Simulation summary

At the AM05 level, ScV<sub>2</sub>B<sub>6</sub> in P6<sub>3</sub>/mmc, No. 194 shows a DOS within ~0.4 eV of E<sub>F</sub> of 0.300 states/eV per atom and a relative energy taking the P6/mmm atomic ordering with 50% unlike-species pairs as zero of -3.284 meV/atom.
According to PBEsol+SOC, DyPtSb in I-4m2 has a DOS within ~0.4 eV of E<sub>F</sub> of 1.825 states/eV per atom, a largest atomic spin magnetic moment of 4.630 Bohr magnetons and a maximum absolute local orbital moment of 2.575 Bohr magnetons.
According to r2SCAN meta-GGA, Pt<sub>6</sub>FeIr in P-3m1, No. 164 has a DOS within ~0.4 eV of E<sub>F</sub> of 1.114 states/eV per atom, a spin polarization P close to the Fermi level of -16.97 % and a largest atomic spin magnetic moment of 3.521 Bohr magnetons.
According to HSE06 hybrid DFT, MgAgZn<sub>2</sub>Te<sub>4</sub> in Ama2, No. 40 has a DOS within ~0.4 eV of E<sub>F</sub> of 0.346 states/eV per atom.
According to r2SCAN+rVV10, Sc<sub>6</sub>SnGeS<sub>4</sub> in C2/m, No. 12 (+2% uniaxial deformation along [010]) has a DOS within ~0.4 eV of E<sub>F</sub> of 0.503 states/eV per atom.
At the BEEF-vdW level, Mo4Rh8Co3Ir in Cm shows a DOS within ~0.4 eV of E<sub>F</sub> of 0.829 states/eV per atom, a spin polarization P close to the Fermi level of -1.46 % and a largest atomic spin magnetic moment of 1.115 Bohr magnetons.
At the DFT-LDA level, TiCrSb in Pnma shows a DOS within ~0.4 eV of E<sub>F</sub> of 1.001 states/eV per atom and a largest atomic spin magnetic moment of 1.314 Bohr magnetons.
At the DFT (PBEsol) level, NbVAu8Ag2 in P4/mmm shows a DOS within ~0.4 eV of E<sub>F</sub> of 0.531 states/eV per atom.
At the r2SCAN meta-GGA level, Sr<sub>3</sub>Ag<sub>2</sub>Zn<sub>2</sub>P<sub>4</sub> in P-3m1, No. 164 (biaxially strained by +2.4% in the (10-10) plane) shows a DOS within ~0.4 eV of E<sub>F</sub> of 0.059 states/eV per atom, a strain energy of 9.357 meV/atom and an average in-plane stress (tensile positive) of 2.818 GPa.
At the HSE06 hybrid DFT level, Ru3GaGe2 in P6/mmm (P6/mmm order with 60% unlike pairs) shows a DOS within ~0.4 eV of E<sub>F</sub> of 0.578 states/eV per atom.
At the DFT (PBEsol) level, Sr<sub>2</sub>Mg<sub>2</sub>ZnHg<sub>3</sub>Si<sub>4</sub> in P1, No. 1 shows a DOS within ~0.4 eV of E<sub>F</sub> of 0.207 states/eV per atom and a relative energy taking the Cm atomic ordering with 39% unlike-species pairs as zero of 0.860 meV/atom.
According to MS-B86bl, Fe in Fm-3m (spins parallel) has a DOS within ~0.4 eV of E<sub>F</sub> of 1.008 states/eV per atom, a spin polarization P close to the Fermi level of 9.78 % and a largest atomic spin magnetic moment of 0.764 Bohr magnetons. When Fe (γ (fcc)) is measured, the ordered moment is 0.7 μB (for Fe, precipitates in fcc copper, 1.5-4.6 K, neutron diffraction).
At the DFT-LDA level, MnTl<sub>12</sub> in Im-3, No. 204 shows a DOS within ~0.4 eV of E<sub>F</sub> of 0.588 states/eV per atom, a spin polarization P close to the Fermi level of -17.10 % and a largest atomic spin magnetic moment of 3.850 Bohr magnetons.
At the r2SCAN+rVV10 level, SrMnNiGe<sub>2</sub> in F222, No. 22 (F222 site ordering) shows a DOS within ~0.4 eV of E<sub>F</sub> of 0.518 states/eV per atom, a spin polarization P close to the Fermi level of 7.28 %, a largest atomic spin magnetic moment of 3.846 Bohr magnetons and an energy relative to the I-4m2 ordering of 18.30 meV/atom.
At the PBEsol+D3 level, Ag<sub>3</sub>AlS<sub>4</sub> in Amm2, No. 38 shows a DOS within ~0.4 eV of E<sub>F</sub> of 0.551 states/eV per atom.
At the optPBE-vdW level, MoTe2 in P21/m (+2.25% shear strain between [001] and [010]) shows a DOS within ~0.4 eV of E<sub>F</sub> of 0.364 states/eV per atom.
At the DFT-LDA level, ScFeSb in P6<sub>3</sub>mc, No. 186 (nonmagnetic calculation) shows a DOS within ~0.4 eV of E<sub>F</sub> of 1.068 states/eV per atom.
According to MS-B86bl, Pd<sub>2</sub>B in I4/mcm, No. 140 has a DOS within ~0.4 eV of E<sub>F</sub> of 0.377 states/eV per atom.
According to DFT (PBEsol), Mn2IrCo2PdAl2 in Pmmm has a DOS within ~0.4 eV of E<sub>F</sub> of 0.429 states/eV per atom, a spin polarization P close to the Fermi level of 38.92 %, a largest atomic spin magnetic moment of 3.242 Bohr magnetons and an energy relative to the P-4m2 ordering of 25.44 meV/atom.
According to LAK, Fe<sub>12</sub>Si<sub>5</sub> in R32, No. 155 has a DOS within ~0.4 eV of E<sub>F</sub> of 0.461 states/eV per atom, a spin polarization P close to the Fermi level of -50.31 % and a largest atomic spin magnetic moment of 2.843 Bohr magnetons.
According to r2SCAN meta-GGA, ReWCr10 in P-1 has a DOS within ~0.4 eV of E<sub>F</sub> of 0.758 states/eV per atom.
At the vdW-DF-C09 level, W<sub>4</sub>Te<sub>3</sub> in R-3m, No. 166 shows a DOS within ~0.4 eV of E<sub>F</sub> of 0.725 states/eV per atom.
According to r2SCAN meta-GGA, BeCu2PbTe4 in C2 has a DOS within ~0.4 eV of E<sub>F</sub> of 0.339 states/eV per atom.
At the HSE06 hybrid DFT level, Nb2Re2Se5Te3 in P3m1 (on the lattice of Pt2Re2Se5Te3) shows a DOS within ~0.4 eV of E<sub>F</sub> of 0.322 states/eV per atom and a spin polarization P close to the Fermi level of 4.95 %.
At the r2SCAN meta-GGA level, Au8Ag3 in C2/m (-1.5% biaxial strain in the (001) plane) shows a DOS within ~0.4 eV of E<sub>F</sub> of 0.253 states/eV per atom, a strain energy of 2.888 meV/atom and an average in-plane stress (tensile positive) of -1.640 GPa.
According to DFT-LDA, CoIn<sub>3</sub> in P4<sub>2</sub>/mnm, No. 136 (biaxially strained by +1.6% in the (100) plane) has a DOS within ~0.4 eV of E<sub>F</sub> of 0.502 states/eV per atom.
At the r2SCAN meta-GGA level, Ba<sub>2</sub>SrCu<sub>3</sub>As<sub>3</sub> in R32, No. 155 shows a DOS within ~0.4 eV of E<sub>F</sub> of 0.221 states/eV per atom.
According to DFT (PBEsol), BaFePtP<sub>2</sub> in F222, No. 22 (-3% uniaxial deformation along [110]) has a DOS within ~0.4 eV of E<sub>F</sub> of 0.674 states/eV per atom, a largest atomic spin magnetic moment of 0.000 Bohr magnetons, a strain energy of 1.046 meV/atom and a uniaxial stress (tension positive) of -1.223 GPa.
At the vdW-DF-C09 level, ordered Ir<sub>3</sub>Sn<sub>0.5</sub>Ge<sub>0.5</sub> in P4<sub>2</sub>/mcm, No. 132 shows a DOS within ~0.4 eV of E<sub>F</sub> of 0.716 states/eV per atom.
At the TASK level, C<sub>6</sub>H<sub>8</sub>As<sub>8</sub>S<sub>8</sub> in C2/m, No. 12 (at 3 gigapascals) (remark: doubtful: the cells may differ in a second way, such as a distortion that only some of them made, so their differences needn't come from the stated change) shows a DOS within ~0.4 eV of E<sub>F</sub> of 0.263 states/eV per atom.
According to DFT-LDA, Nb<sub>2</sub>Mn<sub>3</sub>Rh in P6<sub>3</sub>/mmc, No. 194 has a DOS within ~0.4 eV of E<sub>F</sub> of 1.105 states/eV per atom.
At the r2SCAN meta-GGA level, Ca4Cu8PbGeAs6 in I-42m shows a DOS within ~0.4 eV of E<sub>F</sub> of 0.265 states/eV per atom.